With HSE06, we obtain for W2CoIr3 (space group #166) (remark: not the ground state) a net spin moment of 0.27 μB/atom.
With LAK, we obtain for Mg4IrMn (space group #97) a net spin moment of 0.70 μB/atom.
Calculations on TaRuNiCu (space group Pmmm) (on the lattice of TaRuPtCu) with PBEsol yield a net spin moment of 0.00 μB/atom.
With optB86b-vdW, we obtain for CrRh2Sn (space group #139) (+2% uniaxial strain along [110]) a net spin moment of 0.00 μB/atom.
With PBEsol, we obtain for Ag2RuBr6 (space group #225) (remark: not the ground state) a net spin moment of 0.21 μB/atom.
With MS1, we obtain for Ca3MnCuO5 (space group #44) a net spin moment of 0.40 μB/atom.
Calculations on B2 NiMn (+4.5% uniaxial strain along [001]) with r2SCAN yield a net spin moment of 2.35 μB/atom.
Calculations on NbVBr6 (space group #139) with optB86b-vdW+SOC yield a net spin moment of 0.00 μB/atom.
With MS1, we obtain for Fe2Ni3Ag (space group P4/mmm) a net spin moment of 1.28 μB/atom.
Calculations on B2 CoHf (space group Pm-3m) with HSE06 (remark: not the ground state) yield a net spin moment of 0.49 μB/atom.
With HSE06, we obtain for BaMn2P2O (space group #123) a net spin moment of 0.00 μB/atom.
With PBEsol, we obtain for Mn2PtPd (space group #123) (remark: not the ground state) a net spin moment of 2.16 μB/atom.